Simulation summary

CdPt₃O₆ (space group Cmmm, orthorhombic) by DFT-r2SCAN => mass per unit volume 11.23 g/cc, formation energy with respect to competing phases -60 meV per atom, cohesive energy 4.35 eV/atom
Ti₂Nb₃Tc (space group P4/mmm, tetragonal) by DFT-r2SCAN => mass per unit volume 7.79 g/cc, cohesive energy 5.97 eV/atom, density of states at the Fermi level 1.175 per eV per atom
Ru₂BeO (space group P3m1, trigonal) by DFT-r2SCAN => mass per unit volume 9.12 g/cc, formation energy with respect to competing phases 143 meV per atom, cohesive energy 6.15 eV/atom, density of states at the Fermi level 0.39 per eV per atom
Cs₂AgBr₄ (space group I4/mmm, tetragonal) by vdW-DF3-opt2 => mass per unit volume 4.55 g/cc, formation energy with respect to competing phases 21 meV per atom, density of states at the Fermi level 0.46 per eV per atom
silver antimony sulfide (space group C2, monoclinic) by rev-vdW-DF2 => mass per unit volume 5.61 g/cc; vs observed: AgSbS2 (miargyrite, C2/c): density 5.25 g/cm³
Ba₄AcSbTe₄ (space group I4/mmm, tetragonal) by r2SCAN+rVV10 => mass per unit volume 5.56 g/cc, formation energy with respect to competing phases 24 meV per atom, cohesive energy 4.52 eV/atom
K₃NbWO₇ (space group Cm, monoclinic) by DFT-r2SCAN => mass per unit volume 4.89 g/cc, formation energy with respect to competing phases 43 meV per atom, cohesive energy 5.57 eV/atom
Cs₂LiAlCl₆ (space group Fm3̄m, cubic) by DFT-r2SCAN => mass per unit volume 3.30 g/cc, formation energy with respect to competing phases 38 meV per atom, cohesive energy 3.52 eV/atom